diffusion of the pair of substitutional Cl and a vacancy on Ni sites along the (110) twin boundary in MnP-type NiSi was studied in PBEsol (remark: not checked against measurements; may depend on the cell's width; the defect's lowest form includes an antisite, and might come apart), where its defect formation energy at the boundary minus that of the same defect in bulk NiSi equals -0.87 eV.